[GGA-PBEsol] diplatinum silicide (Pnma, No. 62): density of electronic states g(E) within roughly 0.4 eV on either side of the Fermi level = 0.159 states/eV per atom
[WC] cubic barium titanate (remark: doubtful: it includes the strain energy of another functional's geometry): E_f = -3.2 eV per atom [experiment: BaTiO3 (P4mm): formation enthalpy -1659.8 kJ/mol, or -3.4405 eV/atom (298 K)]
[GGA-PBEsol] AlY3O6 (R3, No. 146): a-axis lattice constant = 5.520 Å, c lattice constant = 14.17 Å, theoretical density = 5.191 g/cm^3, average distance from each atom to its closest neighbor = 2.031 Å, shortest center-to-vertex distance in the O coordination polyhedron = 1.938 Å, distance from O to its farthest first-shell neighbor = 2.359 Å
[r²SCAN] Ge3Sn (C2/m): lowest q = 0 optical phonon frequency ν_opt (minus sign if imaginary) = 65.13 cm^-1